When La2Au3Zn4Ga (P-4m2) is calculated with DFT-r2SCAN, the density of electronic states g(E) within roughly 0.4 eV on either side of the Fermi level is 0.587 states/eV per atom.